Computed values

Task: estimate the DFT-PBEsol result for Hf5NbC3 (P31m).
Answer: V/N 16 Å^3/atom

Q: What does DFT-PBEsol give for the (001) surface plane of FeNi2 (Cmcm, #63) (7.0 Å film)?
A: The net magnetization is 1.4 μB/atom.

Task: estimate the PET-OMAD-S (machine-learned potential) result for Mg3Ir2RhGa3 (P-62m, #189).
Answer: bulk modulus B 126 GPa

Task: estimate the DFT-PBEsol result for Pd5Al6 (C2/m, #12) (remark: doubtful: it relaxed to a cell whose proportions differ from the given one's by over 8%).
Answer: elastic Debye temperature θD 395.1 K

Task: estimate the DFT (LDA) result for C54 titanium digermanide (Fddd, #70).
Answer: formation energy from the elements -0.5 eV per atom

Q: What does DFT-HSE06 give for Cu2CdSnS4 (CCdTS) (C2, #5)?
A: The unit-cell edge length a is 7.843 Å, the lattice parameter b is 11.21 Å, the c-axis lattice parameter is 5.545 Å, the density is 4.687 g/cc, the ⟨dNN⟩ is 2.374 Å and the average bond length from Cd to its 4 closest atoms is 2.538 Å.
Experiment gives Cu2CdSnS4 (tetragonal, I-42m) a density of 4.75 g/cm³.

Q: What does DFT-r2SCAN give for Pt9Ag5Au (Cm)?
A: The electronic density of states near the Fermi level (within about 0.4 eV) is 0.776 states/eV per atom.

Q: What does r²SCAN+rVV10 give for the (010) surface plane of Rb2MgZn2Se4 (C2/m, #12) (8.0 Å film)?
A: The ionization energy is 4.5 eV.

Task: estimate the DFT-PBEsol result for the (100) surface of AgIn4 (I4/m) (10.3 Å film) (remark: doubtful).
Answer: electronic density of states near the Fermi level (within about 0.2 eV) 0.369 states/eV per atom

Task: estimate the rev-vdW-DF2 result for Tl2SnF2Cl4 (C2/m, #12).
Answer: formation energy from the elements -1.5 eV per atom

Q: What does SevenNet-l3i5 (machine-learned potential) give for a germanium atom occupying an aluminum lattice site in LiHfPtAl (F-43m, #216) (1 in 8)?
A: The substitutional energy is 0.5 eV.

Task: estimate the PET-OMat-S (machine-learned potential) result for SrPt4Sb4P2 (Cc).
Answer: transverse sound velocity vt of the polycrystalline aggregate 2.042 km/s and elastic Debye temperature θD 241.5 K

Q: What does DFT-PBEsol give for the (11-20) surface plane of RhCo3Ni2 (P3m1, #156) (5.1 Å film)?
A: The surface energy σ is 2.8 J m⁻².

Q: What does r²SCAN+D4 give for the (010) surface plane of In2AlF6 (C2/m, #12) (7.2 Å film)?
A: The surface energy σ is 0.3 J m⁻².

Q: What does MS-B86bl give for Ta4MoWCo10 (Fmmm, #69)?
A: The V/N is 12 Å^3/atom.

Q: What does DFT-r2SCAN give for a sodium atom occupying a hafnium lattice site in hafnon (hafnium orthosilicate) (1 in 6)?
A: The net magnetic moment of the simulation cell (spin only) is 2.979 μ_B and the maximum atom-resolved spin moment is 0.429 μ_B.